Calculated properties

crystal & space group & method & result \\
\hline
KCo2As2 & I4/mmm & DFT-r2SCAN & real permittivity ε′ at 633 nm -2.6; ε″(633 nm) 16 \\
Y3AlTe & C2/m & r2SCAN+rVV10 & theoretical SOC-corrected band gap 0.00 eV \\